Crystal & Symmetry & Case & Theory & Computed energy gap [eV] \\
\hline
K$_{2}$AmO$_{3}$ & C2/m & - & HSE06 & 2.20 \\
Ca$_{2}$V$_{3}$O$_{8}$ & C2/m & - & GW (G0W0@r2SCAN) & 1.21 \\
YCuZnP2 & P3m1 & - & GW (G0W0@HSE06) & 0.69 \\
KAg$_{2}$RuBr$_{8}$ & P$\bar{1}$ & - & HSE06 & 0.13 \\
Cu2CdGeSeS3 & Cm & - & GW (G0W0@r2SCAN) & 1.35 \\
La$_{4}$Rh$_{6}$O$_{19}$ & I23 & - & HSE06 & 0.21 \\
SrAlIrO$_{6}$ & P312 & - & HSE06 & 0.98 \\
RuIn3 & P42/mnm & on the r2SCAN structure & r2SCAN+DMFT at 600 K with a fixed double counting, paramagnetic & 0.50 \\